First-principles data

At the DFT (LDA) level, CdHgZn2S4 (P3m1) shows a m_h* (harmonic average over directions) of 0.233 mₑ.
At the DFT (r2SCAN) level, MgPb4Te2S2Se (C2/m) shows a m_h* (harmonic average over directions) of 0.191 mₑ and an ω_max(Γ) of the simulation cell of 235.4 cm⁻¹.